tetragonal Au3In4La2Pd (P-4m2); r2SCAN; mean Bader basin volume (La): 24.4 Å³; mean Bader basin volume (Pd): 22.9 Å³; mean Bader basin volume (Au): 27.7 Å³; mean Bader basin volume (In): 21.0 Å³